(10-1)-oriented monoclinic Hf6C5N surface in No. 12 by r²SCAN → surface formation energy 1.8 J/m^2
(103)-oriented orthorhombic BaPt2Al5 surface in No. 71 by r²SCAN → surface formation energy 1.1 J/m^2
(101)-oriented tetragonal ordered Mg0.5Hg0.5SiP2 surface in No. 82 by r²SCAN+rVV10 → surface formation energy 1.0 J/m^2
(11-22)-oriented trigonal VFe3Al2 surface in No. 164 by r²SCAN → surface formation energy 2.5 J/m^2
(311)-oriented cubic Ti3Zn3N surface in No. 227 by r²SCAN → surface formation energy 2.1 J/m^2
HfTaRe in Imma, (103) surface by r²SCAN → surface formation energy 3.0 J/m^2
(001)-oriented orthorhombic Cu2MnTe3 surface in No. 59 by r²SCAN+rVV10 → surface formation energy 0.2 J/m^2
(100)-oriented tetragonal Fe8Co surface in No. 139 by r²SCAN → surface formation energy 2.5 J/m^2